Computed values

rhombohedral FeAg (R-3m), +0.8% biaxial strain parallel to (10-10) by MACE-MPA-0 (machine-learned potential) => mean atomic volume 15.2 Å³ per atom
monoclinic Hf3Zr3CN5 (Cm) by TPSS => mean atomic volume 12.0 Å³ per atom
cubic Mg4PbSiO8 (F-43m), +2% biaxial strain parallel to (111) by PBEsol => ΔE vs. the undeformed cell 6.875 meV per atom, average in-plane stress (σxx + σyy)/2 (tensile > 0) 5.247 GPa
monoclinic Bi3SbTe6 (Pm) by GFN1-xTB (tight binding) => mean atomic volume 30.3 Å³ per atom
orthorhombic ZrTaNbN3 (Imm2), +0.5% strain applied along the [100] axis by PBE => longest Nb bond length in the first coordination shell 2.321 angstrom, average lateral strain -0.149 %
tetragonal NbCoNiSi2 (I-4m2) by PBEsol => mean atomic volume 12.6 Å³ per atom
CdPbO2, sheet by HSE06 => calculated band-gap energy 2.52 eV
monoclinic InB5N6 (Cm) by rev-vdW-DF2 => average nearest-neighbor distance at the 3-coordinate In site 2.118 angstrom